Simulation summary

[r2SCAN meta-GGA] Cl₂CoO₂Sr₂ [I4/mmm, tetragonal], Hᵢ⁰ center, 35-atom supercell: electronic density of states near the Fermi level (within about 0.4 eV) = 0.132 states/eV per atom, spin polarization ratio near the Fermi energy = -59.51 %, total magnetic moment per cell = 13.11 Bohr magnetons, largest atomic spin magnetic moment = 2.340 Bohr magnetons
[HSE06 hybrid DFT] Pb₅SSe₅ [C2/m, monoclinic]: electronic density of states near the Fermi level (within about 0.4 eV) = 0.435 states/eV per atom
[revTPSS] PtRhSi [F4̄3m, cubic], Pt_Rh⁰ center, 48-atom supercell: electronic density of states near the Fermi level (within about 0.4 eV) = 0.300 states/eV per atom
[DFT (PBEsol)] Sc4Pt2AuAg [R-3m], neutral Pt-on-Au antisite, 32-atom cell: electronic density of states near the Fermi level (within about 0.4 eV) = 0.744 states/eV per atom
[r2SCAN meta-GGA] Al₄LaPd₂Si [P4/nmm, tetragonal], Cu_Pd center (5-fold site), 1-in-8 replacement: electronic density of states near the Fermi level (within about 0.4 eV) = 0.329 states/eV per atom
[OFR2] Fe3CoSn4 [Im-3m] (remark: not the ground state): electronic density of states near the Fermi level (within about 0.4 eV) = 0.999 states/eV per atom, spin polarization ratio near the Fermi energy = -6.48 %, largest atomic spin magnetic moment = 0.847 Bohr magnetons
[r²SCAN+rVV10] LaNRh₂Si₂ [I4/mmm, tetragonal], F_N center, 1-in-5 replacement: electronic density of states near the Fermi level (within about 0.4 eV) = 0.332 states/eV per atom
[HSE12s] Pt₃V₂ [I4/mmm, tetragonal]: electronic density of states near the Fermi level (within about 0.4 eV) = 0.521 states/eV per atom